RPBE on rescaled rev-vdW-DF2 geometries predicts that a single Ir-for-Ti substitution 1.3 Å deep in the Si-terminated C49-TiSi2(021) slab (axes labelled so that a < c < b) (remark: the same calculation in rev-vdW-DF2 missed its lab check on pure metals; the real surface would probably be partly covered by its own adatoms) has a formation energy of substitutional Ir on the Ti site (referenced to the elemental solids) of 1.13 eV and a segregation energy E_seg with respect to the same type of site at a depth of 4.5 Å (negative if this site is favoured) of -0.90 eV.